Simulation summary

Task: estimate the r2SCAN result for a vacant Si site next to interstitial H (Va$_{Si}$–H$_{i}$) in low quartz (SiO$_2$) (charge -1).
Answer: Bader charge of O (one atom 4.0 Å from the defect's centre) -1.62 e

Task: estimate the r²SCAN on r²SCAN+rVV10 geometries result for an O atom (bonded to C, and to 2 Hf of the surface) of intact adsorbed butanal on amorphous HfO$_2$ surface at a coverage of 6.7 OH per nm² (coverage 0.84 per nm²) (remark: one small patch, and a learned potential made the glass; a bond of the surface opens).
Answer: Bader charge of O (ground state) -1.26 e, Bader charge of O (with the core hole, counting its charge) -0.75 e and adsorbate's gain of Bader electrons with the core hole (which overstates the charge transfer) 0.32

Q: What does r²SCAN on r²SCAN+rVV10 geometries give for an O atom (bonded to Mo; accepting an H bond from O) of intact adsorbed MoOCl4 on hydroxylated (0001) surface of α-Al$_2$O$_3$ with a bridging OH density of 15.3 nm⁻² (coverage 0.73 per nm²) (remark: a bond of the surface opens)?
A: The Bader charge of O (ground state) is -0.72 e.

Q: What does r2SCAN give for interstitial O in InGaZnO4 (P2/m) (Ga and Zn ordered in rows, charge 0, on the O site with 1 Ga at 1.94 Å and 3 In at 2.21 to 2.23 Å)?
A: The Bader charge of O (one atom 0.0 Å from the defect's centre) is -0.71 e, the Bader charge of O (one atom 1.5 Å from the defect's centre) is -0.70 e, the Bader charge of Ga (one atom 1.9 Å from the defect's centre) is 1.95 e, the Bader charge of In (one atom 2.2 Å from the defect's centre) is 1.95 e, the Bader charge of O (one atom 2.5 Å from the defect's centre) is -1.29 e and the Bader charge of O (mean over 4 atoms 2.9 Å from the defect's centre) is -1.29 e.